| Formula | Case | Functional | Remark | Energy relative to the separated atoms at R = 0.1 Å [eV] | Energy relative to the separated atoms at R = 0.125 Å [eV] | Energy relative to the separated atoms at R = 0.15 Å [eV] | Energy relative to the separated atoms at R = 0.2 Å [eV] | Energy relative to the separated atoms at R = 0.25 Å [eV] | Energy relative to the separated atoms at R = 0.3 Å [eV] |
|---|---|---|---|---|---|---|---|---|---|
| an isolated pair of neutral Be and Se atoms | lowest electronic state found, relative to the separate atoms | scalar-relativistic r²SCAN | not checked against measurements | 9496.6 | 6585.7 | 4762.5 | 2711.7 | 1693.6 | 1141.4 |